Cs2PdI4Cl (Amm2) / r2SCAN+rVV10 / enthalpy of formation -1.13 eV atom⁻¹
cubic Ba2TiReO6 (Fm-3m, No. 225) / r2SCAN+U / enthalpy of formation -2.91 eV atom⁻¹
triclinic C4H4I2 (P-1, No. 2) / r2SCAN+D4 / enthalpy of formation 0.17 eV atom⁻¹
MoIr3 (Pmmn) / r²SCAN / enthalpy of formation -0.33 eV atom⁻¹
orthorhombic La2SeS2 (Pnma, No. 62) / r²SCAN / enthalpy of formation -2.44 eV atom⁻¹
Ca3Al2Si2B12 (I4/mmm) / r²SCAN / enthalpy of formation -0.41 eV atom⁻¹
monoclinic Li3FeNbO5 (Cm, No. 8) / r2SCAN+U / enthalpy of formation -2.42 eV atom⁻¹
orthorhombic BeP2 (Pna21, No. 33) / HSEsol / enthalpy of formation -0.39 eV atom⁻¹
chalcopyrite ZnGeP2 (I-42d) / HSEsol / enthalpy of formation -0.27 eV atom⁻¹; vs experiment: formation enthalpy -96.7 kJ/mol
tetragonal Li4OBr2 (I4/mmm, No. 139) / PBE / enthalpy of formation -1.67 eV atom⁻¹
orthorhombic ZrO2 (Cmcm, No. 63) / PBE / enthalpy of formation -3.22 eV atom⁻¹; vs experiment: ZrO2 (baddeleyite, P21/c): formation enthalpy -258.2 kcal/mol
trigonal KAsTeO6 (P312, No. 149) / r2SCAN+rVV10 / enthalpy of formation -1.46 eV atom⁻¹
hexagonal YCuGa (P63/mmc, No. 194) / r²SCAN / enthalpy of formation -0.56 eV atom⁻¹
trigonal MgAl3TiN5 (P3m1, No. 156) / HSE06 / enthalpy of formation -1.39 eV atom⁻¹
orthorhombic Cd2OS (Pmc21, No. 26) / HSE06 / enthalpy of formation -0.86 eV atom⁻¹
monoclinic S7O (P21, No. 4) / r2SCAN+D4 / enthalpy of formation -0.13 eV atom⁻¹
CuMnTeO6 (Pnn2) / r2SCAN+U / enthalpy of formation -1.28 eV atom⁻¹
monoclinic Th2NbVS6 (P21/c, No. 14) / r²SCAN / enthalpy of formation -1.82 eV atom⁻¹
cubic Li6PdBr6Cl2 (Fm-3m, No. 225) / r²SCAN / enthalpy of formation -1.54 eV atom⁻¹
orthorhombic CaMn3Te4 (Fdd2, No. 43) / r2SCAN+rVV10 / enthalpy of formation -0.83 eV atom⁻¹
orthorhombic KSc2F7 (Cmmm, No. 65) / r²SCAN / enthalpy of formation -4.06 eV atom⁻¹
orthorhombic NiPdTe (Pnma, No. 62) / r²SCAN / enthalpy of formation -0.24 eV atom⁻¹
cubic ZnNiCr4S8 (F-43m, No. 216) / r²SCAN / enthalpy of formation -0.98 eV atom⁻¹
cubic Ra2YBiO6 (Fm-3m, No. 225) / r2SCAN+rVV10 / enthalpy of formation -2.69 eV atom⁻¹